First-principles data

Crystal	Space group	System	Functional	Remark	Result
fluorine-on-oxygen substitutional defect in Ga2O3 (amorphous)	-	at an O site originally bonded to Ga at 1.86 Å, Ga at 1.94 Å, Ga at 2.05 Å, Ga at 2.08 Å	r²SCAN	a learned potential made the glass; not checked against measurements; one site in one model; a lower form of another sort isn't counted	reaction energy of filling the O vacancy (negative if favourable) (from ½F2, charge 0 when empty and +1 when filled, Fermi level at the conduction band minimum) -3.65 eV; reaction energy of filling the O vacancy (negative if favourable) (from ½F2, charge +2 when empty and +1 when filled, Fermi level at the conduction band minimum) -4.47 eV
In8IrLa2	P4/mmm, #123	r2SCAN structure	PBEsol + Boltzmann transport with a constant mean free path	the same calculation in r2SCAN missed its lab check; so anisotropic that a polycrystal's value can lie far from the mean	apparent carrier density from the size of the mean Hall coefficient at 295 K 1.83 ×10²² cm⁻³; Hall mobility at 295 K per nm of mean free path 1.90 cm²/(V s)